r²SCAN with a full core hole predicts that an O atom (of a hydroxyl; neighbours Zn at 1.97 Å (which has 4 O), Zn at 2.05 Å (4 O), In at 2.23 Å (6 O); H at 0.988 Å; 0.99 Å from the defect) at interstitial H (charge +1; as a hydroxyl; nearest metals In at 2.3 Å, Zn at 2.4 Å, Zn at 2.4 Å, Ga at 2.7 Å and In at 2.8 Å) in a-InGaZnO₄ obtained at a quenching rate of 3 K ps⁻¹ (remark: such values missed their lab check; a learned potential made the glass; includes a lasting rearrangement of the glass) has an O K-edge XAS onset shift vs. the same atom in the defect-free structure of 2.13 eV and a ΔE_centroid (O K-edge XAS, relative to the same atom without the defect) of 0.90 eV.